Computed values

Compound & Case & Method & Remark & C_Q (e²qQ/h) of ⁷¹Ga [MHz] & Quadrupole asymmetry parameter η \\
\hline
amorphous InGaZnO4 of low density (5.24 g/cm³) & Ga atom (bonded to 4 O; 2.94 Å from the defect) at interstitial H (charge -1; as H on metal; nearest metals Ga at 1.6 Å, In at 2.0 Å, Ga at 2.9 Å, Ga at 3.1 Å and Ga at 3.1 Å) & r2SCAN & such values missed their lab check; a learned potential made the glass; usually not the lowest form at this charge & -20.1 & 0.33 \\